DFT results

Interstitial N in Ti3Cu2Ga in Fd-3m was studied in DFT-r2SCAN, where its change in total magnetization of the cell upon insertion of one N atom equals -0.76 μB.